First-principles data

1. zirconium(IV) sulfide in P2_1/c, No. 14: DFT (PBEsol) cell parameter a 6.044 Å, cell parameter along the b axis 6.346 Å, cell length c 6.299 Å, ρ_calc 4.327 g cm⁻³, mean NN distance 2.521 Å, conventional-cell β 99.29 ° [measured: ZrS2 (hexagonal, P-3m1): density 3.82 g/cm³ (298 K)]